| Compound | Space group | Functional | Result |
|---|---|---|---|
| RhPtAl2 | I4/mmm | PBEsol | elastic constant C13 177.6 GPa; elastic constant C33 262.0 GPa; elastic constant C44 102.9 GPa; ħω_p (directional average) 6.774 eV; in-plane Drude plasma frequency 5.289 eV; ħω_p,c 9.040 eV |
| YMg2SbO6 | R-3, #148 | PBEsol | elastic constant C13 81.25 GPa; elastic constant C33 215.8 GPa; elastic constant C44 73.15 GPa; Poisson's ratio (Voigt–Reuss–Hill average) 0.261; vL (polycrystal) 7.236 km s⁻¹; polycrystalline transverse sound velocity 4.114 km s⁻¹ |